Calculated properties

We ran r2SCAN+rVV10 on tetrakis(ethylmethylamido)hafnium adsorbed on a full inhibitor layer of bis(dimethylamino)dimethylsilane (bound by SiMe2(NMe2)2 + H* → SiC4H12N* + C2H7N; 2.1 per nm²), less one molecule per cell, on amorphous SiO2 with 4.1 OH per nm² (1.45 nm² cell) (remark: not checked against measurements; one patch of a glass that a learned potential made; the reference layer relaxed to a lower form; the slab has a lower form) and found that its adsorption energy of the intact molecule, negative when bound is -0.89 eV.

When a surface Al atom (bonded to 6 Al, and to Cl of the adsorbate; 0.3 Å above the adsorbate-free surface's top heavy atom) beside the adsorbed product of the step HfCl4 → HfCl3* + Cl* on clean Al(111) (adsorption density 0.91 nm⁻²) is calculated with r2SCAN ΔSCF on r2SCAN+rVV10 geometries (remark: its lab check passed, but had no case like this; the product may have lower forms), the Al 2p3/2 BE (vs. EF, one-point calibration to experiment) is 73.02 eV, the Al 2p3/2 relative binding energy (substrate line set to zero) is 0.37 eV, the initial-state part of BE(Al 2p3/2) − BE(substrate Al 2p3/2) is 0.26 eV and the final-state term of ΔEB(Al 2p3/2) relative to the substrate peak is 0.11 eV.

We ran transition-state theory on optB88-vdW//r2SCAN+rVV10 on bis(dimethylamino)dimethylsilane adsorbed on bare C54 TiSi2(001) surface (surface cell area 1.57 nm²) (remark: not checked against measurements; the slab has a lower form) and found that its Arrhenius Ea for molecular desorption at 250 °C is 1.22 eV, its log10 of the molecular desorption rate constant in s⁻¹ at 150 °C is 5.0, its log10 of the molecular desorption rate constant in s⁻¹ at 250 °C is 7.8, its log10 of the molecular desorption rate constant in s⁻¹ at 350 °C is 9.7 and its log10 of the molecular desorption rate constant in s⁻¹ at 450 °C is 11.0.

We ran LAK + Boltzmann transport with a constant relaxation time on Y2Ni2In [P4/mbm] (r2SCAN structure) (remark: the same calculation in r2SCAN missed its lab check on Hall coefficients for a constant mean free path; a component's sign depends on the scattering that is assumed) and found that its normal Hall coefficient at 295 K (low field along a, negative for n-type conduction) is -1.08 ×10⁻¹⁰ m³/C, its low-field ordinary Hall coeff. (295 K, B ∥ c, n-type negative) is -1.26 ×10⁻¹⁰ m³/C and its orientationally averaged weak-field ordinary Hall coefficient at 295 K is -1.14 ×10⁻¹⁰ m³/C.

When the gas-phase dissociation WO2(NH2)2 → WO(NH2)2 + O is calculated with PBE0-D3(BJ)//ωB97X-D3(BJ) (remark: not checked against measurements), the BDE at 0 K is 7.16 eV.

When a Ga antisite on the N site in gallium(III) nitride (μ_tot(q = +2) = 2 μB, μ_tot(q = +1) = 3 μB) is calculated with HISS (remark: such values missed their lab check), the emission FWHM at 0 K for electron capture in charge state +2 is 0.43 eV and the emission linewidth at 0 K for hole capture by the +1 charge state is 0.38 eV.

We ran rev-vdW-DF2//r2SCAN+rVV10 on the reaction O-H* + Zr(NMe2)4 → O-Zr(NMe2)3* + HNMe2 (Zr(NMe2)4 = tetrakis(dimethylamido)zirconium) at a full inhibitor layer of acetic acid (bound by AcOH + OH* → C2H3O2* + H2O; 4.5 per nm²), less one molecule per cell, on monoclinic ZrO2(-111), hydroxylated (4.5 bridging OH per nm²) (surface cell area 1.33 nm²) (remark: not checked against measurements) and found that its energy change of reaction from isolated reactants to adsorbed products is -1.21 eV and its E(separated products) − E(separated reactants) is -1.63 eV.

We ran r2SCAN with semicore states on an O atom (bonded to 3 Ga at 1.85 to 2.00 Å) in amorphous In-Ga-Zn oxide (In:Ga:Zn = 1:1:2) (defect-free, quenched sample 3) (remark: such values missed their lab check; a learned potential made the glass) and found that its ¹⁷O quadrupole coupling constant (C_Q) is 5.49 MHz.

We ran HSE06 (partly with r2SCAN force constants) + T-matrix and Boltzmann transport on In on Be's site in wurtzite BeO [P63mc] (charge +1, no free-carrier scattering, 1e20 defects/cm³, averaged over directions) (remark: the same calculation in r2SCAN missed its lab check on dopants that give free carriers; from a small supercell, whose images affect the defect strongly) and found that its κ_lat at 300 K with the defects modeled as pure mass disorder is 192 W m⁻¹ K⁻¹.

We ran r2SCAN meta-GGA on a free-standing 0.7 nm thick (10-10) film of Ru [P63/mmc] (6 atomic layers, both faces Ru-terminated and cut 0.78 Å above the next layer, with 8.7 N atoms/nm² adsorbed in an ordered layer on the top face) (remark: not checked against measurements; magnetic here, unlike the bulk, perhaps spuriously) and found that its energy of adsorption per nitrogen atom from 1/2 N2, negative when bound, neglecting zero-point vibrations is -0.42 eV.

We ran PBEsol ΔSCF on r2SCAN+rVV10 geometries on an O atom (in ClMoO2; bonded to Mo; one of 2 alike) of the adsorbed product of the step Si-H* + MoO2Cl2 → Si-MoO2Cl* + HCl on Si(100)-(2×1):H with H–Si–Si–H dimers (adsorption density 0.85 nm⁻²) (remark: not checked against measurements; the product may have lower forms; less sure, as electrons probably drifted into a level that the hole pulls down) and found that its O 1s XPS chemical shift referenced to the O atom bonded to Mo in the free MoO2Cl2 molecule is -3.21 eV.

When a Si atom (in C6H15O3Si; bonded to 3 O, and to 2 O of the surface) of the adsorbed product of the step O-H* + Si(OEt)4 → O-Si(OEt)3* + EtOH on hydroxylated monoclinic HfO2(-111), with 2.3 terminal OH and 2.3 bridging OH per nm² (coverage 0.76 per nm²) is calculated with HSE06 ΔSCF on r2SCAN+rVV10 geometries (remark: its lab check passed, but had no case like this; the product may have lower forms), the Si 2p3/2 binding energy (referenced to the vacuum level of the adsorbate-free surface, calibrated to one measured line) is 107.20 eV.

When RuF5 + Si2H6 → Ru(SiH3)F4 + SiH3F (silylation, gas phase) is calculated with ωB97X-D3(BJ), the length of the newly formed Si–F bond in the second product is 1.61 Å, the Mayer's bond order for the new silicon-fluorine bond in the second-listed product is 1.06 and the Hirshfeld charge of the silicon atom in the second product is 0.43 e.

We ran r2SCAN + one-dimensional multiphonon theory with HSE06 coupling on a Cr-for-Si substitution in β-silicon nitride [P63/m] (μ_tot(q = 0) = 2 μB, μ_tot(q = -1) = 3 μB) (remark: other routes probably dominate; depends on where the coupling is taken; such values missed their lab check badly, and real capture can be far faster) and found that its σp (direct multiphonon, 300 K, q = -1) is 5.1e-21 cm².

We ran ωB97M-V//ωB97X-D3(BJ) on the gas-phase dissociation GaMe3(OH2) → GaMe3 + H2O (remark: not checked against measurements) and found that its BDE at 0 K is 0.38 eV.

We ran RPBE on Si_W substitutional defect at the coincidence-site interface of tetragonal-phase WSi2(110) and N-terminated TiN(111) (antisite coverage of 1 per 0.71 nm², lattice matching 4:9 (surface cells), θ = 0.2°, ε(TiN) = 1.2%, 0.4%) (remark: not checked against measurements; an idealized interface, with no sites tried inside the TiN; the antisite atom relaxes over 1 Å off that site) and found that its minimum segregation energy over all sites, relative to a substitutional site in bulk WSi2 (negative if bound) is -4.69 eV.

We ran HISS on a Si dangling bond (backed by two N and one O) near the interface of Si4O5N2 on Si(001) (1.9 Å into the amorphous Si4O5N2 from interface 1, total charge 0, reaction: Si• + HCl → Si-Cl + H) (remark: one path at one site in one model; an end point may not be fully relaxed; not checked against measurements) and found that its barrier for the forward reaction is 0.97 eV, its reverse activation energy is 0.72 eV and its energy change of the reaction (products minus reactants) is 0.25 eV.

When HCl-covered hydroxylated α-Al2O3(0001) (bridging OH 15.3 nm⁻², HCl 0.7 nm⁻²) (1.37 nm² supercell) is calculated with r2SCAN+rVV10, the VBM position of the slab on the absolute vacuum scale is -6.65 eV and the LUMO level of the slab relative to vacuum is -1.24 eV.

When a Zn atom (neighbours O at 1.91, 1.98 and 2.00 Å; nearest metal Zn at 2.84 Å; 2.47 Å from the defect) at an O vacancy (charge +1; the missing O was bonded to 4 Zn; nearest metals Zn at 1.8 Å, Zn at 2.1 Å, Zn at 2.3 Å, Zn at 2.5 Å and Zn at 3.4 Å) in amorphous Ga-Zn oxide (Ga:Zn = 1:5) is calculated with r2SCAN meta-GGA (remark: a learned potential made the glass; this form is never the stable one in HSE06), the Ns↑ − Ns↓ in the atom's PAW sphere is 0.016 electrons, the p contribution to the atom's net spin in its projector augmented-wave (PAW) sphere is 0.021 electrons and the net spin of d character in the atom's projector augmented-wave sphere is 0.014 electrons.

We ran transition-state theory on rev-vdW-DF2//r2SCAN+rVV10 on the reaction Ru(tmm)(CO)3 → C7H5O3Ru* + H* (by C-H scission; Ru(tmm)(CO)3 = tricarbonyl(trimethylenemethane)ruthenium) at a full inhibitor layer of aniline (bound by aniline → C6H6N* + ½ H2; 2.0 per nm²) on bare Co(0001) (1.47 nm² cell, gas at 10 Pa) (remark: not checked against measurements; from a constrained structure, not a true saddle; the inhibitors move aside, over an unknown barrier; the top may be a constrained point on the way into the layer; with estimated vibrations) and found that its log10 of the net rate per site in s⁻¹ at 150 °C, ignoring competing reactions is -5.1, its log10 of the net rate per site in s⁻¹ at 250 °C, ignoring competing reactions is -4.4 and its log10 of the net rate per site in s⁻¹ at 350 °C, ignoring competing reactions is -3.9.

We ran ωB97M-V//ωB97X-D3(BJ) on the breakup of the free negative ion WO2Cl⁻ into WO2 and Cl⁻ fragments (remark: not checked against measurements; spin-contaminated) and found that its ΔE_diss(0 K) is 3.89 eV.

We ran DD-PBE0 on HSE06 geometries on an interstitial H atom next to an interstitial H atom in h-boron nitride (at the measured lattice, charge -1, spin 1/2, about C2h symmetry, nucleus: B with 1 H at 1.41 Å and 3 N at 1.49 to 1.50 Å, 1.41 Å from the atom with the most spin, mean of 2 alike) (remark: this charge is never the stable one) and found that its ¹¹B Fermi contact term A_iso is 50.4 MHz, its A_dip(¹¹B) (A∥ = A_iso + 2A_dip) is 17.1 MHz, its ¹¹B nuclear quadrupole coupling eQV_zz/h is 1.49 MHz and its ∫(ρ↑ − ρ↓) dV over the atom's Voronoi cell is 0.120 electrons.

When Be on Al's site in zinc-blende AlAs [F-43m] (charge -1, no free-carrier scattering) is calculated with r2SCAN + T-matrix and Boltzmann transport (remark: this method missed its lab check on dopants that give free carriers; the defect's scattering is probably a little low), the defect concentration for a 10% reduction in lattice thermal conductivity at 300 K is 3e+19 cm⁻³ and the defect concentration for a 50% reduction in lattice thermal conductivity at 300 K is 5.1e+20 cm⁻³.

When an interstitial H atom in rhombohedral bismuth(III) telluride (each chemical potential set to the energy per atom of the pure element) is calculated with HSE06 hybrid DFT (remark: a lower state may be missing; not checked against measurements), the defect formation energy with EF halfway between the VBM and CBM is 0.93 eV, the defect charge state q (EF at midgap) is 1 e, the formation energy (charge +1, Fermi level at VBM) is 0.51 eV and the formation energy (charge -1, Fermi level at VBM) is 1.72 eV.